First-principles data

PBEsol predicts that zinc-blende AlAs (F-43m) (-1% uniaxial strain along [111]) has an average electron effective mass of 0.32 m_e. In the lab, unstrained AlAs (F-43m) shows an electron mass of 0.71 m_e (density-of-states, X minimum).